Simulation summary

SevenNet-0 (machine-learned potential) run on TaTiBa₂O₆ (space group No. 123), shear strain of +2.25% between the [100] and [001] directions finished: softest optical mode frequency at q = 0 (negative if unstable) = 87.84 1/cm
PET-OMat-S (machine-learned potential) run on ordered Cd₀.₅Hg₀.₅S₀.₅Se₀.₅ (space group No. 156), +0.75% [112̄0] uniaxial strain finished: softest optical mode frequency at q = 0 (negative if unstable) = 31.64 1/cm
PET-OMat-S (machine-learned potential) run on W₂CuMgO₈ (space group No. 3) finished: softest optical mode frequency at q = 0 (negative if unstable) = 100.7 1/cm
PBE+D3(BJ) run on Ga4TeSeS2 (space group P3m1) finished: softest optical mode frequency at q = 0 (negative if unstable) = 22.75 1/cm
SevenNet-0 (machine-learned potential) run on Ni4Au5Sn3 (space group P3m1) (remark: doubtful: it relaxed to a cell whose proportions differ from the given one's by over 8%) finished: softest optical mode frequency at q = 0 (negative if unstable) = 22.43 1/cm
PET-OMat-S (machine-learned potential) run on BiLi₃ (space group No. 194), +1.6% [112̄0] uniaxial strain finished: softest optical mode frequency at q = 0 (negative if unstable) = 36.61 1/cm
SevenNet-l3i5+D3(BJ) (machine-learned potential) run on In₂NP (space group No. 26), +1% [100] uniaxial strain finished: softest optical mode frequency at q = 0 (negative if unstable) = 58.74 1/cm
PBE run on Ga₂BeO₄ (space group No. 11), (001) plane strained biaxially by +3.6%, remaining dimensions unchanged finished: softest optical mode frequency at q = 0 (negative if unstable) = 83.09 1/cm
PBEsol run on ordered Mg₀.₅Zn₀.₅Te (space group No. 160), at 0.5 gigapascals finished: softest optical mode frequency at q = 0 (negative if unstable) = 38.22 1/cm
PBEsol run on CdSnPBi (space group R3m) finished: softest optical mode frequency at q = 0 (negative if unstable) = 35.20 1/cm
PET-OMat-S (machine-learned potential) run on VTa₅C₃N₃ (space group No. 44) finished: softest optical mode frequency at q = 0 (negative if unstable) = 117.1 1/cm
PET-OMat-S (machine-learned potential) run on NbNaO₂S (space group No. 123) finished: softest optical mode frequency at q = 0 (negative if unstable) = -211.6 1/cm
PET-OMat-S (machine-learned potential) run on VMn₃Ag₂O₈ (space group No. 166) finished: softest optical mode frequency at q = 0 (negative if unstable) = -431.2 1/cm
WC run on C, atomically thin sheet, biaxially strained in plane by +0.8% finished: softest optical mode frequency at q = 0 (negative if unstable) = 878.5 1/cm
PET-OMat-S+D3(BJ) (machine-learned potential) run on tetradymite-type Sb2SeTe2 (space group R-3m), +1.6% biaxial strain in the (0001) plane finished: softest optical mode frequency at q = 0 (negative if unstable) = 51.94 1/cm
PBEsol run on Al5P4As (space group Imm2), -3% uniaxial strain along [100], other dimensions held finished: softest optical mode frequency at q = 0 (negative if unstable) = 82.17 1/cm
SevenNet-0 (machine-learned potential) run on hexagonal CrSi₂, (0001) plane strained biaxially by -0.75% finished: softest optical mode frequency at q = 0 (negative if unstable) = 119.8 1/cm
vdW-DF-cx run on Mg2PI (space group R3m) finished: softest optical mode frequency at q = 0 (negative if unstable) = 42.68 1/cm
PBEsol run on hcp La, (0001) plane strained biaxially by -0.8% finished: softest optical mode frequency at q = 0 (negative if unstable) = 30.47 1/cm
PET-OMat-S (machine-learned potential) run on ordered Mo₀.₂W₀.₈Ge₀.₆Si₁.₄ (space group No. 8) finished: softest optical mode frequency at q = 0 (negative if unstable) = 102.3 1/cm
LDA run on HfTe₂ (space group No. 164) finished: softest optical mode frequency at q = 0 (negative if unstable) = 106.0 1/cm
PET-OMAD-S (machine-learned potential) run on Ge2GaSb3Te4Se4 (space group Cm) finished: softest optical mode frequency at q = 0 (negative if unstable) = -72.23 1/cm
RPBE run on ordered Al₀.₅Ga₀.₅P (space group No. 156) finished: softest optical mode frequency at q = 0 (negative if unstable) = 93.60 1/cm, relative permittivity ε_r (electronic contribution, averaged over directions) = 9.123, polarization-averaged long-wavelength refractive index = 3.020
PBE run on alpha-GeTe (space group No. 160), -1.2% [0001] uniaxial strain finished: softest optical mode frequency at q = 0 (negative if unstable) = 112.6 1/cm